Calculated properties

Within HSE06 hybrid DFT, zinc-blende CdTe (space group F-43m) is found to have a bulk modulus calculated with the HSE06 hybrid functional of 39 GPa, a shear modulus calculated with the HSE06 hybrid functional of 15 GPa and a Young's modulus E from the HSE06 hybrid functional of 40 GPa. Measurements on CdTe (F-43m) find a bulk modulus of 42.1 GPa, a shear modulus of 14 GPa (polycrystal, 298 K) and a Young's modulus of 36.5 GPa.